## CrCsF6Na [Imma]
PBE+U results
net spin moment: 0.00 Bohr magnetons per atom

## colquiriite-type CaF6LiV
GGA-PBE results
net spin moment: 0.22 Bohr magnetons per atom